Simulation summary

extra H atom at an interstitial site near the amorphous Al2O3/amorphous InGa3Zn2O8 interface, 2.4 Å into the amorphous Al2O3 from interface 2, bonded to 1 O at charge +1, bonded to 2 Al at charge -1 | HSE06 (remark: one site in one model; a metastable level; this method missed its lab check; includes rebonding) | vertical trap level ET − EV(a-InGa3Zn2O8) for charge -1 → 0: 0.47 eV | E_relax after vertical transition (-1 → 0): 1.85 eV | mass-weighted structural difference between the equilibrium geometries in charge states 0 and -1: 5.6 amu^½ Å